First-principles data

Ir(acac)3 adsorbed on Ir(111) precovered with 3.1 C2H5 per nm², 1.61 nm² cell, acac: acetylacetonate / rev-vdW-DF2 / shortest bond from adsorbate C to surface Ir 2.14 Å / shortest bond from adsorbate O to surface Ir 2.15 Å / longest C-C bond length within the adsorbate 1.52 Å / longest Ir-O bond length within the adsorbate 2.08 Å / longest C-O bond length within the adsorbate 1.44 Å